{"formula": "BSBr", "sg": "Pca21", "xc": "HSE06+D3", "calculated least direct gap [eV]": 4.14, "calculated band gap with spin-orbit coupling [eV]": 3.95, "density [g/cm³]": 3.59, "energy above competing phases [meV/atom]": -31}
{"formula": "cubic Rb7Hg4TlTe4", "sg": "P-43m", "xc": "HSE06 hybrid DFT", "calculated band gap [eV]": 1.62}